Crystal, Case, Functional, Remark, Result
bare Ru(0001), "reaction CHO2* → CHO* + O* at a full inhibitor layer of HCOOH (bound by HCOOH → CHO2* + ½ H2; 7.6 per nm²), 1.57 nm² cell", transition-state theory on rev-vdW-DF2//r2SCAN+rVV10, "r2SCAN+rVV10 missed its lab check on layers' densities and losses; a higher saddle may lie on the way; the product can fall back, so it assumes a further step that takes 1 s; the products may lie far above their lowest places; with estimated vibrations", "common logarithm of the net per-site reaction rate in s⁻¹ at 150 °C, competition from other reactions ignored -21.3; common logarithm of the net per-site reaction rate in s⁻¹ at 250 °C, competition from other reactions ignored -17.3; common logarithm of the net per-site reaction rate in s⁻¹ at 350 °C, competition from other reactions ignored -14.6; common logarithm of the net per-site reaction rate in s⁻¹ at 450 °C, competition from other reactions ignored -12.6"
amorphous Al2O3 with 7.2 F per nm², "etch step HBr(g) → Br (on 1 Al) + H (on 1 O) (HBr splitting its H-Br bond, starting over Al and O), 1.11 nm² cell", HSE06-D3(BJ)//r2SCAN+rVV10, "not checked against measurements; one patch of a glass that a learned potential made; the surface is metastable, as it has a lower form", energy change on adsorption of the intact reactant (negative if bound) -0.68 eV
vacuum-separated ZrO2 (001) slab containing 6 cation planes and constructed from the non-centrosymmetric orthorhombic structure (space group Pca2_1), "polar axis along c, N substituted for O on the positive face and F for O on the negative face, 1 of each per 27 Å² cell", one-shot HSE06 on r2SCAN+rVV10 orbitals and geometries, this method missed its lab check; the k-mesh can miss a band edge, bulk-based ionization potential (IP) of the positive polar face 8.86 eV; depth of the bulk valence band maximum below the vacuum level of the negative polar face 8.36 eV
"InGaZnO4 (amorphous, low density, 5.53 g/cm³)", "O atom (bonded to 1 Ga and 2 Zn; 3.98 Å from the defect) at an O vacancy holding two H (charge +2; as one H on metal and a hydroxyl; the missing O was bonded to 1 Ga and 2 Zn; nearest metals Ga at 2.1 Å, Zn at 2.2 Å, Zn at 2.5 Å, Zn at 3.3 Å and Ga at 3.9 Å)", r2SCAN, "such values missed their lab check; a learned potential made the glass; the sign means little, as η is near 1", ¹⁷O QCC (C_Q) 4.93 MHz; EFG tensor asymmetry 0.91
the gas-phase dissociation GeH2(C2H4) → GeH(C2H4) + H, -, ωB97M-V//ωB97X-D3(BJ), not checked against measurements, BDE(0 K) 2.82 eV
CH3C(C)CH2 + O → CH3C(C)CH + OH reaction with all species adsorbed on W(110), -, RPBE//rev-vdW-DF2, not checked against measurements, ΔE_r (each adsorbed species calculated separately) 0.71 eV
H-terminated Si(110) (apart from the reaction site), "band of the symmetric Si-H stretch of SiH3 bonded to Si (one mode per cell) at the reacting site before the step SiH3* → SiH* + H2(g) (at two bonded surface atoms (Si-SiH3 and Si-H)), cell area 1.3 nm²", PBEsol, not checked against measurements, per-cell infrared absorption intensity for light polarized normal to the surface 23 km/mol
"hydroxylated monoclinic HfO2(-111), with 2.3 terminal OH and 2.3 bridging OH per nm²", "reaction O-H* + SiMe3(NC4H8) → O-SiMe3* + pyrrolidine (first ligand exchange), 1.31 nm² cell", HSE06-D3(BJ)//r2SCAN+rVV10, not checked against measurements, "energy of adsorption before reaction, with negative values for bound states -1.46 eV; ΔE_rxn from the separated reactants to the separated products -1.14 eV; reaction energy to the adsorbed product state, referenced to the separated reactants, before desorption -1.78 eV; energy of desorption of the gaseous product 0.63 eV"
reaction ScCp2* → Sc(cyclo[CCHCHCHCH])(Cp)* + H* on Al/Sc-terminated Al3Sc(111), -, rev-vdW-DF2, -, "C-H bond length in the transition state (breaking bond) 1.35 Å; magnitude of the TS imaginary frequency with the slab atoms held fixed 809 cm-1; q_ads(TS), net Bader charge -0.56 e; ΔZPE‡ (forward) -0.19 eV"
an O vacancy with added H and F near the interface of amorphous SiO2 on amorphous InGaZnO4 (model 2), 0.4 Å into the amorphous SiO2 from interface 1, r2SCAN, one site in one model; includes a wider rearrangement of the stack; its depth differs with its charge; not checked against measurements, "passivation energy relative to H2 and F2 molecular reservoirs (negative = exothermic), E_F at midgap of amorphous InGaZnO4 -7.09 eV; passivation reaction energy (negative if exothermic) from HF (Fermi level at mid-gap of amorphous InGaZnO4) -4.27 eV"
gas-phase conversion of ScCl3 to Sc(SiH3)Cl2 via silylation by Si2H6 with release of SiH3Cl, -, transition-state theory with Eckart tunneling on PW6B95-D3(BJ)//ωB97X-D3(BJ), not checked against measurements, decadic logarithm of the reaction rate constant in cm³ per molecule per second at 100 °C in the high-pressure limit -27.1; decadic logarithm of the reaction rate constant in cm³ per molecule per second at 200 °C in the high-pressure limit -24.1; decadic logarithm of the reaction rate constant in cm³ per molecule per second at 300 °C in the high-pressure limit -22.3; decadic logarithm of the reaction rate constant in cm³ per molecule per second at 400 °C in the high-pressure limit -21.1
(CH3)2NNH2* dissociation into N(CH3)2* and NH2* on Mo(110), -, harmonic transition-state theory on RPBE//rev-vdW-DF2, -, "log10 k_f(200 °C) in s⁻¹ 10.9; log10 k_f(300 °C) in s⁻¹ 11.4; log10 k_f(400 °C) in s⁻¹ 11.8; log10 of the reverse rate coefficient in s⁻¹ per surface site at 300 °C, for unit coverages of the reacting species -9.5; log10 of the reactive sticking coefficient at 300 °C -1.8"
"P42/nmc tetragonal ZrO2, Mg on 3.12% of cation sites, compensating O vacancies on 1.56% of O sites", "epitaxially strained to the (001) plane of the polar phase at 0% biaxial strain, in its own lowest-energy orientation, single Zr31MgO63 SQS", LDA, not checked against measurements, ⟨ε_∞⟩ 5.46
interstitial Rb in amorphous InGaZnO4, E_F = E_g/2 above the VBM, HSE06 on r2SCAN geometries, not checked against measurements; a learned potential made the glass, energetically favored charge state 1 e
the reaction Ti(N(CH3)2)2Cl* + AlH(CH3)2Cl* → Ti(N(CH3)2)2(CH3)Cl* + AlH(CH3)Cl* on Al-terminated γ-TiAl(110), -, RPBE//rev-vdW-DF2, "a bond is so stretched that an adsorbate may be little more than its pieces; a lower path, on which other bonds change too, may exist; the barrier may be far too high, as the path may not begin at the reactant's lowest pose", "E_TS − E_IS, with the reactants adsorbed separately as the initial state 1.70 eV"
hafnon (HfSiO4), "antisite silicon on the hafnium sublattice, charge +1, spin 1/2, about C1 symmetry, nucleus: Si with 5 O at 1.74 to 1.87 Å and 1 Si at 2.54 Å, part of the defect, 3.05 Å from the atom with the most spin", HSE06, "a lower, rearranged state exists; the isotropic part lacks core polarization", isotropic ²⁹Si hyperfine parameter A_iso 0.75 MHz; axial component b of the ²⁹Si hyperfine tensor (A∥ = a + 2b) -0.39 MHz